DFT results

r2SCAN+rVV10 run on free-standing (100)-oriented film of polar orthorhombic HfO2 (Pmn21, 3 cation layers thick), indices in the a, b, c = 3.4, 5.1, 3.8 Å setting, adsorbate-free (remark: not checked against measurements; it may have no barrier to the lower form; only metastable) finished: spacing between cation layers 1 and 2 (counted from the surface, mean of both faces) = 1.585 Å
r2SCAN+rVV10 run on polar o-phase (Pca21) Hf0.5Zr0.5O2 (010) film with 3 layers of metal ions and vacuum on both sides, polar axis: c, ordering: alternate Hf and Zr planes, adsorbates: none (remark: not checked against measurements; it may have no barrier to the lower form; only metastable) finished: spacing between cation layers 1 and 2 (counted from the face with the higher vacuum level) = 2.712 Å, spacing between cation layers 2 and 3 (counted from the face with the higher vacuum level) = 2.269 Å
r2SCAN+rVV10 run on a free-standing (100) film of 8 cation layers cut from tetragonal (P42/nmc) ZrO2, indexed on a 3.6 × 3.6 × 5.2 Å cell, with 2 × (O replaced by 2 F) on each face per 37 Å² cell (remark: not checked against measurements) finished: spacing between cation layers 1 and 2 (counted from the surface, mean of both faces) = 1.719 Å, spacing between cation layers 2 and 3 (counted from the surface, mean of both faces) = 1.817 Å, spacing between cation layers 3 and 4 (counted from the surface, mean of both faces) = 1.784 Å, spacing between cation layers 4 and 5 (counted from the surface, mean of both faces) = 1.811 Å